{"formula": "Mg4SbAsN", "sg": "#63", "xc": "PET-OMAD-S (machine-learned potential)", "ω_max(Γ) of the simulation cell [cm⁻¹]": 528.2, "formation energy referenced to the I4/mmm phases of Mg4Sb2N and Mg4As2N [meV/atom]": 18.31}
{"formula": "Rh4Co4Hg4AlGa3", "sg": "P-43m", "xc": "MACE-MPA-0 (machine-learned potential)", "average volume per atom [Å^3/atom]": 15.1}